formula, system, functional, remark, excess stress per face along the cell's 5.04 Å edge (positive if tensile) [N/m], excess stress per face perpendicular to the cell's 5.04 Å edge (positive if tensile) [N/m], magnitude of the shear excess stress per face along the cell's 5.04 Å edge [N/m]
Pca2_1 Hf0.5Zr0.5O2 (101) slab in vacuum (16 cation layers), "spontaneous polarization along c, Hf/Zr/Hf/Zr plane sequence, bare slab", r2SCAN+rVV10, not checked against measurements; includes the effect of the field from its faces' net charge; it may have no barrier to the lower form; only metastable, -5.44, 0.73, 0.49